Formula  Symmetry  Method  Volume [Å³ per atom]
CdTe₂Zn  I-42d, no. 122  DFT (PBE)  32.7
AuCuPt₄Sn₂  Amm2, no. 38  DFT-LDA  16.0